First-principles data

Zn5HgTe6 (space group P3m1)
functional: PET-MAD-S 1.6+D3(BJ) (machine-learned potential)
G_Hill: 21.76 GPa
isotropic Young's modulus in the Voigt–Reuss–Hill (VRH) scheme: 56.67 GPa
elastic tensor component C11: 77.51 GPa
elastic tensor component C12: 34.81 GPa
elastic tensor component C13: 28.23 GPa
elastic tensor component C33: 92.94 GPa

Rb3VO4 (space group P-43m)
functional: PBEsol
G_Hill: 7.71 GPa
isotropic Young's modulus in the Voigt–Reuss–Hill (VRH) scheme: 21.53 GPa
elastic tensor component C11: 53.37 GPa
elastic tensor component C12: 25.34 GPa
elastic tensor component C44: 5.05 GPa

TaPdCu (space group P-6m2)
functional: EAM (force field)
G_Hill: 40.66 GPa
isotropic Young's modulus in the Voigt–Reuss–Hill (VRH) scheme: 112.3 GPa
elastic tensor component C11: 212.2 GPa
elastic tensor component C12: 131.3 GPa
elastic tensor component C13: 102.9 GPa
elastic tensor component C33: 334.0 GPa

AgCo2Ti2 (space group Immm)
functional: PET-OMat-S (machine-learned potential)
G_Hill: 26.44 GPa
isotropic Young's modulus in the Voigt–Reuss–Hill (VRH) scheme: 74.74 GPa
VRH Poisson's ratio: 0.414
longitudinal wave velocity of the polycrystalline aggregate: 4.929 km/s
S-wave velocity of the polycrystalline material: 1.891 km/s
Debye temperature ΘD from the average sound velocity: 262.2 K

Ca2Cs2AsP (space group P4mm)
functional: PBEsol
G_Hill: 11.98 GPa
isotropic Young's modulus in the Voigt–Reuss–Hill (VRH) scheme: 30.60 GPa
elastic tensor component C11: 47.67 GPa
elastic tensor component C12: 7.78 GPa
elastic tensor component C13: 14.84 GPa

NaTl2TaO4 (space group Cm)
functional: SevenNet-l3i5 (machine-learned potential)
G_Hill: 10.98 GPa
isotropic Young's modulus in the Voigt–Reuss–Hill (VRH) scheme: 28.94 GPa
VRH Poisson's ratio: 0.318
longitudinal wave velocity of the polycrystalline aggregate: 2.438 km/s
S-wave velocity of the polycrystalline material: 1.260 km/s
Debye temperature ΘD from the average sound velocity: 153.9 K

Fe3Mn2 (space group Fmmm)
functional: PET-OMat-S (machine-learned potential)
G_Hill: 73.57 GPa
isotropic Young's modulus in the Voigt–Reuss–Hill (VRH) scheme: 189.9 GPa
VRH Poisson's ratio: 0.291
longitudinal wave velocity of the polycrystalline aggregate: 5.529 km/s
S-wave velocity of the polycrystalline material: 3.004 km/s
Debye temperature ΘD from the average sound velocity: 444.6 K

Zn2PdHf (space group F-43m)
functional: PET-OMat-S (machine-learned potential)
G_Hill: 26.13 GPa
isotropic Young's modulus in the Voigt–Reuss–Hill (VRH) scheme: 73.32 GPa
elastic tensor component C11: 136.6 GPa
elastic tensor component C12: 120.5 GPa
elastic tensor component C44: 54.45 GPa
VRH Poisson's ratio: 0.403

NbHfCSi (space group Pmn21)
functional: PET-MAD-S 1.6 (machine-learned potential)
G_Hill: 100.5 GPa
isotropic Young's modulus in the Voigt–Reuss–Hill (VRH) scheme: 249.9 GPa
VRH Poisson's ratio: 0.243
longitudinal wave velocity of the polycrystalline aggregate: 5.884 km/s
S-wave velocity of the polycrystalline material: 3.428 km/s
Debye temperature ΘD from the average sound velocity: 457.8 K

Ni2V2GeSi (space group P4mm)
functional: MACE-MPA-0 (machine-learned potential)
G_Hill: 76.10 GPa
isotropic Young's modulus in the Voigt–Reuss–Hill (VRH) scheme: 199.8 GPa
elastic tensor component C11: 233.9 GPa
elastic tensor component C12: 171.3 GPa
elastic tensor component C13: 129.0 GPa
elastic tensor component C33: 274.7 GPa

AlIn2P2N (space group Cm)
functional: PBEsol
G_Hill: 41.47 GPa
isotropic Young's modulus in the Voigt–Reuss–Hill (VRH) scheme: 107.9 GPa
VRH Poisson's ratio: 0.301
estimated Vickers hardness (empirical correlation): 6.261 GPa
longitudinal wave velocity of the polycrystalline aggregate: 5.598 km/s
S-wave velocity of the polycrystalline material: 2.987 km/s

Mg4RbP2As (space group P4/mmm)
functional: PET-OMat-S (machine-learned potential)
G_Hill: 15.60 GPa
isotropic Young's modulus in the Voigt–Reuss–Hill (VRH) scheme: 39.55 GPa
elastic tensor component C11: 86.31 GPa
elastic tensor component C12: 12.92 GPa
elastic tensor component C13: 6.90 GPa
elastic tensor component C33: 43.97 GPa

AlGa2ScO6 (space group R-3)
functional: PBEsol
G_Hill: 99.95 GPa
isotropic Young's modulus in the Voigt–Reuss–Hill (VRH) scheme: 253.3 GPa
elastic tensor component C11: 381.9 GPa
elastic tensor component C12: 145.1 GPa
elastic tensor component C13: 84.44 GPa

K5PS (space group P4/mmm)
functional: PBEsol
G_Hill: 11.43 GPa
isotropic Young's modulus in the Voigt–Reuss–Hill (VRH) scheme: 28.40 GPa
elastic tensor component C11: 37.22 GPa
elastic tensor component C12: 6.24 GPa
elastic tensor component C13: 12.90 GPa

Rh4As4Te3S (space group Cm)
functional: MACE-MPA-0 (machine-learned potential)
G_Hill: 56.12 GPa
isotropic Young's modulus in the Voigt–Reuss–Hill (VRH) scheme: 145.0 GPa
VRH Poisson's ratio: 0.291
longitudinal wave velocity of the polycrystalline aggregate: 4.959 km/s
S-wave velocity of the polycrystalline material: 2.690 km/s
Debye temperature ΘD from the average sound velocity: 328.7 K

RbCdIrI4Cl2 (space group C2)
functional: PBEsol
G_Hill: 3.74 GPa
isotropic Young's modulus in the Voigt–Reuss–Hill (VRH) scheme: 10.29 GPa
maximum zone-centre vibrational frequency of the computational cell: 314.2 cm^-1
VRH Poisson's ratio: 0.377
longitudinal wave velocity of the polycrystalline aggregate: 1.959 km/s
S-wave velocity of the polycrystalline material: 0.872 km/s

HfPtAl (space group P63/mmc)
functional: SevenNet-0 (machine-learned potential)
G_Hill: 31.21 GPa
isotropic Young's modulus in the Voigt–Reuss–Hill (VRH) scheme: 87.87 GPa
elastic tensor component C11: 244.7 GPa
elastic tensor component C12: 179.9 GPa
elastic tensor component C13: 132.4 GPa
elastic tensor component C33: 150.3 GPa

Fr6H2BrCl3 (space group Cm)
functional: PBEsol
G_Hill: 5.86 GPa
isotropic Young's modulus in the Voigt–Reuss–Hill (VRH) scheme: 14.98 GPa
maximum zone-centre vibrational frequency of the computational cell: 543.0 cm^-1
energy of mixing ΔE_mix (reference states: Fr3HCl2 and Fr3HBr2, both in space group P-3m1): 1.221 meV per atom
VRH Poisson's ratio: 0.279
longitudinal wave velocity of the polycrystalline aggregate: 1.925 km/s

Al5Cu (space group I4/mcm)
functional: PET-MAD-S 1.6 (machine-learned potential)
G_Hill: 38.62 GPa
isotropic Young's modulus in the Voigt–Reuss–Hill (VRH) scheme: 101.7 GPa
elastic tensor component C11: 147.0 GPa
elastic tensor component C12: 51.64 GPa
elastic tensor component C13: 67.68 GPa
elastic tensor component C33: 169.3 GPa

Sr2TlInBr6 (space group R3)
functional: PBEsol
G_Hill: 4.72 GPa
isotropic Young's modulus in the Voigt–Reuss–Hill (VRH) scheme: 13.08 GPa
elastic tensor component C11: 29.03 GPa
elastic tensor component C12: 20.70 GPa
elastic tensor component C13: 15.82 GPa
elastic tensor component C33: 18.23 GPa

SnTiBa2S6 (space group Fm-3m)
functional: MACE-MPA-0 (machine-learned potential)
G_Hill: 30.40 GPa
isotropic Young's modulus in the Voigt–Reuss–Hill (VRH) scheme: 79.02 GPa
elastic tensor component C11: 105.8 GPa
elastic tensor component C12: 45.79 GPa
elastic tensor component C44: 30.66 GPa
VRH Poisson's ratio: 0.300

Y2Ba2O5 (space group C2/m)
functional: PET-OMAD-S (machine-learned potential)
G_Hill: 43.10 GPa
isotropic Young's modulus in the Voigt–Reuss–Hill (VRH) scheme: 113.7 GPa
VRH Poisson's ratio: 0.319
longitudinal wave velocity of the polycrystalline aggregate: 5.303 km/s
S-wave velocity of the polycrystalline material: 2.734 km/s
Debye temperature ΘD from the average sound velocity: 354.2 K

BaMg2S3 (space group P-3m1)
functional: PET-MAD-S 1.6 (machine-learned potential)
G_Hill: 36.26 GPa
isotropic Young's modulus in the Voigt–Reuss–Hill (VRH) scheme: 91.18 GPa
elastic tensor component C11: 100.0 GPa
elastic tensor component C12: 42.56 GPa
elastic tensor component C13: 37.36 GPa
elastic tensor component C33: 131.7 GPa

Ga5AlN6 (space group Cmmm)
functional: PBEsol
G_Hill: 163.1 GPa
isotropic Young's modulus in the Voigt–Reuss–Hill (VRH) scheme: 398.2 GPa
VRH Poisson's ratio: 0.221
longitudinal wave velocity of the polycrystalline aggregate: 8.123 km/s
S-wave velocity of the polycrystalline material: 4.862 km/s

Al3ZnLa3Si2 (space group P-62m)
functional: PET-OMat-S (machine-learned potential)
G_Hill: 34.49 GPa
isotropic Young's modulus in the Voigt–Reuss–Hill (VRH) scheme: 88.42 GPa
elastic tensor component C11: 94.07 GPa
elastic tensor component C12: 43.08 GPa
elastic tensor component C13: 56.82 GPa
elastic tensor component C33: 114.5 GPa

LuYRbF7 (space group Amm2)
functional: PET-MAD-S 1.6+D3(BJ) (machine-learned potential)
G_Hill: 19.22 GPa
isotropic Young's modulus in the Voigt–Reuss–Hill (VRH) scheme: 52.48 GPa
VRH Poisson's ratio: 0.365
longitudinal wave velocity of the polycrystalline aggregate: 4.329 km/s
S-wave velocity of the polycrystalline material: 1.996 km/s
Debye temperature ΘD from the average sound velocity: 262.4 K

Zn2PtNiSr (space group Cmcm)
functional: MACE-MPA-0 (machine-learned potential)
G_Hill: 26.67 GPa
isotropic Young's modulus in the Voigt–Reuss–Hill (VRH) scheme: 71.76 GPa
VRH Poisson's ratio: 0.345
longitudinal wave velocity of the polycrystalline aggregate: 3.715 km/s
S-wave velocity of the polycrystalline material: 1.806 km/s
Debye temperature ΘD from the average sound velocity: 225.7 K

Bi2Li2O2SSe (space group P4mm)
functional: rVV10
G_Hill: 31.06 GPa
isotropic Young's modulus in the Voigt–Reuss–Hill (VRH) scheme: 80.38 GPa
elastic tensor component C11: 130.0 GPa
elastic tensor component C12: 52.31 GPa
elastic tensor component C13: 38.40 GPa

ZrTeH2 (space group R-3m)
functional: rVV10
G_Hill: 25.73 GPa
isotropic Young's modulus in the Voigt–Reuss–Hill (VRH) scheme: 65.82 GPa
elastic tensor component C11: 159.0 GPa
elastic tensor component C12: 41.70 GPa
elastic tensor component C13: 15.33 GPa
elastic tensor component C33: 54.04 GPa

Bi2Ba2O2Te2S (space group C2/m)
functional: SevenNet-0 (machine-learned potential)
G_Hill: 13.64 GPa
isotropic Young's modulus in the Voigt–Reuss–Hill (VRH) scheme: 35.97 GPa
maximum zone-centre vibrational frequency of the computational cell: 470.1 cm^-1
energy of mixing ΔE_mix (reference states: Ba2Bi2O2S3 and Ba2Bi2O2Te3, both in space group C2/m): -10.84 meV per atom
VRH Poisson's ratio: 0.318
longitudinal wave velocity of the polycrystalline aggregate: 2.827 km/s

Co4MnGd (space group F-43m)
functional: SevenNet-0 (machine-learned potential)
remark: not the ground state
G_Hill: 30.40 GPa
isotropic Young's modulus in the Voigt–Reuss–Hill (VRH) scheme: 83.93 GPa
elastic tensor component C11: 145.0 GPa
elastic tensor component C12: 103.0 GPa
elastic tensor component C44: 38.91 GPa
VRH Poisson's ratio: 0.380

AlGa2In3P6 (space group C222)
functional: PET-OMAD-S (machine-learned potential)
G_Hill: 34.37 GPa
isotropic Young's modulus in the Voigt–Reuss–Hill (VRH) scheme: 88.89 GPa
VRH Poisson's ratio: 0.293
estimated Vickers hardness (empirical correlation): 5.190 GPa
longitudinal wave velocity of the polycrystalline aggregate: 5.258 km/s
S-wave velocity of the polycrystalline material: 2.845 km/s